{"compound": "amorphous SiO2 with 4.1 OH per nm², carrying the product of O-H* + Mo(PhEt)2 → O-Mo(PhEt)(PhEt·H)*", "system": "reaction Mo(PhEt)(PhEt·H)* + H2 → MoH(PhEt)* + PhEt·H2, 1.45 nm² cell, gas at 10 Pa", "method": "transition-state theory on ωB97M-V//r²SCAN+rVV10", "remark": "not checked against measurements; a lower path may exist; one patch of a glass that a learned potential made; the precursor's own reaction is doubtful; the slab has a lower form; with estimated vibrations", "log10 of the net rate per site in s⁻¹, ignoring competing reactions (150 °C)": -11.6, "log10 of the net rate per site in s⁻¹, ignoring competing reactions (250 °C)": -7.9, "log10 of the net rate per site in s⁻¹, ignoring competing reactions (350 °C)": -5.5, "log10 of the net rate per site in s⁻¹, ignoring competing reactions (450 °C)": -3.9}